First-principles data

Within PET-MAD-S 1.6 (machine-learned potential), Al4As2InP3 [#119] is found to have a bulk modulus of 72 GPa.

GaNbO6Pb2 [#87] was studied in DFT (r2SCAN), where its lowest optical phonon at the zone centre (negative if imaginary) equals -45.84 cm⁻¹.

C3Si2Zr [#44] (-3% axial strain in the [010] direction) was studied in DFT (r2SCAN), where its volume equals 12.0 Å³/atom.

ordered TaGe0.25Si1.75 [#25] was studied in SCAN, where its density of states within about 0.4 eV of the Fermi level equals 0.272 states/eV per atom.

lead hafnate (PbHfO3) [#161] was studied in HSE06+BSE, where its refractive index at 589 nm with excitons equals 2.577.

Within DFT (r2SCAN), Ag2CoAl3 [P4/mmm] (on the lattice of Ir2CoAl3) is found to have a density of states within about 0.2 eV of the Fermi level of 0.399 states/eV per atom.

Within PBEsol+SOC, HfSc2Zn6 [#191] is found to have a density of states within about 0.2 eV of the Fermi level of 0.743 states/eV per atom.

Within MACE-MPA-0 (machine-learned potential), LiY4Zn [#123] is found to have an elastic constant C44 of 28.31 GPa, a Poisson's ratio (Hill average) of 0.244, a longitudinal speed of sound in a polycrystal of 3.824 km/s, a transverse speed of sound in a polycrystal of 2.226 km/s and an elastic Debye temperature of 245.3 K.

Within r²SCAN+D3(BJ), bromine chloride (BrCl) [#63] ((100) plane strained biaxially by +1%, remaining dimensions unchanged) (remark: doubtful: it relaxed to a cell whose proportions differ from the given one's by over 8%) is found to have a calculated smallest direct gap of 2.068 eV.

Within WC, C2MoTa [#174] (in the TaNbC2 lattice) is found to have a density of states within about 0.4 eV of the Fermi level of 0.408 states/eV per atom.

Within DFT (PBEsol), AsBa4BrCl4 [#8] (remark: doubtful) is found to have a hole mass (harmonic mean over directions) of 0.755 m_e.

RhTi3 [#225] was studied in LAK (remark: not the ground state; doubtful: the cells may be in different spin or electronic states, so their differences needn't come from the stated change), where its volume equals 16.5 Å³/atom.

Within WC+SOC, Y4NiCu3 [P4/mmm] (on the lattice of Sc4NiCu3) is found to have a density of states within about 0.2 eV of the Fermi level of 0.633 states/eV per atom.

Within PET-MAD-S 1.6 (machine-learned potential), O4PbSi [#113] is found to have a volume of 10.7 Å³/atom.

Within DFT (r2SCAN), AgBrI2K2 [#71] is found to have a volume of 36.7 Å³/atom.

Within rVV10, S3Sb4SeTe2 [#160] (shear strain of +1.8% between the [11-20] and [1-100] directions) is found to have a lowest optical phonon at the zone centre (negative if imaginary) of 12.58 cm⁻¹.

Within r²SCAN+D3(BJ), ReSeTe [Pm] is found to have a mean distance from the Re site to its 6 nearest neighbours of 2.622 Å.

AuNiSbSn [#156] was studied in DFT (PBEsol), where its lowest optical phonon at the zone centre (negative if imaginary) equals 78.15 cm⁻¹, its resistivity from phonons at 300 K (in the basal plane) equals 9.938 μΩ cm, its resistivity from phonons at 300 K (along c) equals 19.03 μΩ cm, its electron-phonon coupling constant λ equals 0.349 and its electrons' mean free path at 300 K equals 10.52 nm.

Within HISS, CdIn2MgPt2 [#115] is found to have a density of states within about 0.4 eV of the Fermi level of 0.360 states/eV per atom and an energy of mixing from MgPtIn and CdPtIn in the F-43m structure of -2.901 meV/atom.

CaPt2Zn3 [#191] was studied in r²SCAN+D3(BJ), where its volume equals 17.0 Å³/atom.

ordered HgSe0.5S0.5 [#12] (in the Pb2SeS lattice) was studied in PET-OMat-S (machine-learned potential) (remark: without LO-TO splitting), where its highest zone-center phonon equals 322 cm-1.

epsilon1-Cu3Ge [Pmmn] (-1.5% uniaxial strain along [001]) was studied in DFT (r2SCAN), where its volume equals 12.3 Å³/atom.

CsInW2O8 [P-3m1] was studied in DFT (r2SCAN), where its lowest optical phonon at the zone centre (negative if imaginary) equals -35.81 cm⁻¹, its mean electronic relative permittivity equals 2.696, its long-wavelength refractive index (mean over directions) equals 1.642 and its birefringence (extraordinary less ordinary index) equals -0.035.

NPdV2 [#194] was studied in hybrid DFT (HSE06), where its density of states within about 0.2 eV of the Fermi level equals 0.453 states/eV per atom.

Within HISS+SOC, Ag2Cu2SbSn [#99] is found to have a volume of 18.4 Å³/atom.

Within PBEsol+D3, HgP2Sr2 [#139] is found to have a formation energy of -0.81 eV/atom.

Mg2P4SiSn [#82] was studied in GLLB-SC, where its hole mass (harmonic mean over directions) equals 0.587 m_e.

Within PET-OMAD-S (machine-learned potential), Cd3Hg4Mg4Zn [#215] (in the Mg4ZnCd3In4 lattice) is found to have a lowest optical phonon at the zone centre (negative if imaginary) of 12.48 cm⁻¹.

Within HSE06+BSE, double perovskite Ba2ScNbO6 [Fm-3m] is found to have a binding energy of the lowest direct exciton of 0.520 eV and a refractive index at 589 nm with excitons of 2.337.

Within DFT (r2SCAN), Cd3ClI2Sb [#6] (remark: without LO-TO splitting) is found to have a highest zone-center phonon of 198 cm-1.

PbSi3Sn6 [#160] was studied in DFT (LDA) (remark: doubtful: it includes the strain energy of another functional's geometry), where its formation energy equals 0.21 eV/atom.

Within rev-vdW-DF2, ordered W0.5Mo0.5Pt [#47] (in the WMoRh2 lattice) (remark: doubtful) is found to have a mean Fermi velocity of 3.415 10⁵ m/s.